Calculated properties

SrCaMnO4 (space group I4mm, no. 107); DFT-HSE06; largest unsigned sphere-projected magnetic moment among manganese sites 2.55 μB
VO2 (space group C2/m, no. 12); r2SCAN+U shifted to the HSE06 gap; n∞ 2.45; electronic dielectric constant 6.02; refractive index at 589 nm 2.68; long-wavelength Δn 0.496; Δn at 589 nm 0.668; direct absorption edge (α = 1 μm⁻¹) 2.71 eV [experimental value: VO2 (P21/c): refractive index = 2.59, electronic permittivity = 9.7]